DFT results

With DFT-r2SCAN, we obtain for Si (P63/mmc) (hexagonal-diamond structure, in shear on (0001) along [2-1-10], other stresses relaxed) a deformation energy (21% strain in shear) of 142.4 meV per atom, a deformation energy (24.5% strain in shear) of 186.5 meV per atom, a deformation energy (28% strain in shear) of 231.5 meV per atom and a deformation energy (31.5% strain in shear) of 274.7 meV per atom. With DFT-HSE06, we obtain for Y on Hf's site next to interstitial H in monoclinic HfO2 (P21/c) (charge +1, spin 1/2, about C1 symmetry, nucleus: Hf with 7 O at 2.06 to 2.19 Å, 2.17 Å from the atom with the most spin) (remark: the isotropic part lacks core polarization) an A_iso(¹⁷⁷Hf) of -16.8 MHz and an axial part (A∥ − A_iso)/2 of the ¹⁷⁷Hf hyperfine tensor of -0.67 MHz. With DFT-r2SCAN, we obtain for Cu (Fm-3m) (in tension along [211], other stresses relaxed) a [011̄] lateral strain at a longitudinal tensile strain of 1% of -0.5 %, a [011̄] lateral strain at a longitudinal tensile strain of 2.5% of -1.0 %, a [011̄] lateral strain at a longitudinal tensile strain of 5% of -1.8 % and a [011̄] lateral strain at a longitudinal tensile strain of 7.5% of -2.4 %. Calculations on the 11 O atoms (those within 4 Å of the defect) at interstitial H (charge -1; as H on metal; nearest metals Zn at 1.8 Å, Zn at 1.8 Å, Zn at 2.5 Å, Zn at 2.7 Å and In at 3.0 Å) in amorphous multicomponent oxide with In, Ga and Zn cations in a mole ratio of 1:1:2 with DFT-r2SCAN (remark: not checked against measurements; a learned potential made the glass; usually not the lowest form at this charge; without the cell's charged background, about 0.2 eV higher per unit of positive charge) yield an average initial-state O 1s core-level binding energy shift relative to the same atoms in the defect-free structure of -0.15 eV. Calculations on an O atom (neighbours Zn at 1.92 Å (which has 4 O), Zn at 1.92 Å (4 O), Zn at 1.96 Å (4 O), In at 2.15 Å (6 O); 2.64 Å from the defect) at an O vacancy (charge +2; the missing O was bonded to 1 Ga and 2 Zn; nearest metals Zn at 2.3 Å, Zn at 2.4 Å, Ga at 2.5 Å, Zn at 2.9 Å and Ga at 3.0 Å) in amorphous multicomponent oxide with In, Ga and Zn cations in a mole ratio of 1:3:6 with r2SCAN with half a core hole (remark: such values missed their lab check; a learned potential made the glass) yield a shift in the O K-edge absorption threshold with respect to the same atom without the defect of -0.22 eV and a defect-induced shift of the same atom's O K-edge absorption centroid of -0.05 eV. Calculations on an O atom (bonded to 3 In and 1 Zn; 2.89 Å from the defect) at an O vacancy holding two H (charge +2; as one H on metal and a hydroxyl; the missing O was bonded to 3 In; nearest metals In at 2.0 Å, In at 2.1 Å, In at 2.3 Å, Zn at 3.4 Å and In at 3.6 Å) in amorphous In-Zn oxide (In:Zn = 5:1) with DFT-r2SCAN (remark: not checked against measurements; a learned potential made the glass; without the cell's charged background, about 0.2 eV higher per unit of positive charge; with the core hole its sign may differ) yield an initial-state O 1s binding energy relative to the average for oxygen in the defect-free film of -0.15 eV and an initial-state O 1s core-level shift (CLS) from the same atom's binding energy in the pristine structure of 0.12 eV. With ωB97X-D3(BJ), we obtain for the gas-phase ligand-exchange reaction Rh(C₂H₅)₂Cl + Zn(C₂H₅)₂ → Rh(C₂H₅)₃ + Zn(C₂H₅)Cl a reacting Rh-Cl bond length in reactant 1 of 2.23 Å, a Rh-Cl Mayer BO (reacting bond, reactant 1) of 0.87, a Rh Hirshfeld charge (first reactant) of 0.34 e, a Zn–C bond length (reacting bond, second reactant) of 1.96 Å, a MBO of the reacting Zn–C bond in reactant 2 of 0.97 and a q_Hirshfeld(Zn) in reactant 2 of 0.48 e. With PBEsol on rescaled r2SCAN geometries, we obtain for Cl trapped at a vacancy of Ti in Ti2AlC (P63/mmc) (Cl next to 3 Ti, one Al atom moved from its own site to a site of Ti, including the vacancy's formation, Cl taken from Cl2 gas, removed Ti referred to the pure element) (remark: not checked against measurements) an energy of solution ΔE_sol (ZPE not included) of 1.50 eV and an E_sol incl. r2SCAN ZPE of 1.52 eV. With PBEsol on HSE06 geometries, we obtain for the Ca_{Al}–Mg_{Al} center in aluminium nitride (AlN) (charge 0, spin 1, about Cs symmetry, nucleus: N with 4 Al at 1.86 to 1.90 Å, 2.79 Å from the atom with the most spin, mean of 2 alike) (remark: the ground state is unsure; the sign means little, as η is near 1) a ¹⁴N NQCC of -0.17 MHz. With RPBE, we obtain for Nb4/Co(0001) (lowest form found, unreacted with the surface) (remark: the same calculation in r2SCAN+rVV10 missed its lab check) an energy gain per atom on clustering of isolated adatoms (positive if clustering is favorable) of 0.21 eV, an energy required to detach a single atom from the cluster onto the bare surface as an isolated adatom of 0.43 eV, an E/atom above the bulk metal of 0.93 eV, an average binding energy per atom of the supported cluster, free-atom reference (positive = bound) of 5.46 eV and an E_frag (2 + 2 atoms, fragments adsorbed) of 0.95 eV. Calculations on an O atom (neighbours In at 2.16 Å (which has 6 O), In at 2.16 Å (6 O), In at 2.23 Å (6 O), In at 2.24 Å (6 O)) in amorphous multicomponent oxide with In, Ga and Zn cations in a mole ratio of 4:1:1 (defect-free, quenched sample 7, 1 eV broadening, energy scale calibrated to ZnO's measured peak) with LAK with a full core hole on r2SCAN geometries (remark: not checked against measurements; a learned potential made the glass) yield a peak absorption cross section at the oxygen K edge (1st peak out of 2) of 0.94 Mb and an O K-edge XAS intensity at the top of peak 2 of 2 (as a cross section) of 0.80 Mb. With HISS, we obtain for interstitial H near the HfO₂/GaN(0001) interface (4.6 Å into the amorphous HfO2 from interface 2, the N face, (000-1), of GaN against HfO2, bonded to 1 O at charge +1, bonded to 3 Hf at charge -1, Fermi level at the VBM of GaN, against H2 molecules) (remark: one site in one model; the H stays a proton, with its electrons on the stack's own atoms; not checked against measurements) a formation energy (q = 0) of 1.49 eV. With rev-vdW-DF2, we obtain for N₂H₄ adsorbed on PF₃-precovered Ir(111) with 2.9 PF₃ per nm² (1.03 nm² cell) a net charge of the adsorbed species by Bader analysis of 0.35 e, a work-function difference between the surface with and without the adsorbate of -0.98 eV and a largest harmonic frequency of the adsorbed species of 3376 cm^-1. With HSE06 ΔSCF on r2SCAN+rVV10 geometries, we obtain for an O atom (in CH5O3Si; bonded to 2 O) of the adsorbed product of the step O-SiH2Me* + O3 → O-SiHMe(OOOH)* (earlier: SiH3Me binds at O-H and loses H as H2) on (101) surface of α-cristobalite SiO₂ with a single-silanol density of 4.9 nm⁻² (coverage 0.61 per nm²) (remark: its lab check passed, but had no case like this; the product may have lower forms; less sure, as electrons probably drifted into a level that the hole pulls down) an O 1s BE (vs. E_vac of the adsorbate-free surface, one-point calibration to experiment) of 540.95 eV and a ΔBE(O 1s) vs. the substrate peak of 3.00 eV. Calculations on Ru(PF₃)₂ on Ru/Si-terminated RuSi(110) (CsCl type) with 14.4 Si/nm² precoverage (0.97 nm² cell) with rev-vdW-DF2 (remark: the surface itself rearranges; the layer rearranges into a higher form than its reference, and a lower one may exist) yield a net charge of the adsorbed species by Bader analysis of -0.63 e, a work-function difference between the surface with and without the adsorbate of 0.73 eV and a largest harmonic frequency of the adsorbed species of 862 cm^-1. With r2SCAN+rVV10, we obtain for a single vanadium adatom on the clean (001) face of tetragonal W₂N isostructural with β-Mo₂N (remark: this method missed its lab check on metal adatoms; the adatom is metastable, as it's lower once it enters or rearranges the surface; functionals disagree on its spin; the slab's magnetism may be an artefact; the surface is metastable, as it has a lower form) an adsorption energy referenced to the isolated gas-phase atom (negative if bound) of -3.838 eV.